{"compound": "a-SiO2 with an OH site density of 4.1 sites/nm²", "system": "MoCl5 adsorbed on a full inhibitor layer of (3-aminopropyl)triethoxysilane (bound by APTES + H* → SiC7H18NO2* + C2H6O; 1.4 per nm²), 1.45 nm² supercell", "method": "transition-state theory on HSE06-D3(BJ)//r2SCAN+rVV10", "remark": "not checked against measurements; one patch of a glass that a learned potential made; the slab has a lower form; with estimated vibrations", "Arrhenius activation energy of molecular desorption (400 °C) [eV]": 0.67, "log10 of the rate constant of molecular desorption in s⁻¹ (250 °C)": 10.1, "log10 of the rate constant of molecular desorption in s⁻¹ (400 °C)": 11.6, "log10 of the rate constant of molecular desorption in s⁻¹ (550 °C)": 12.5}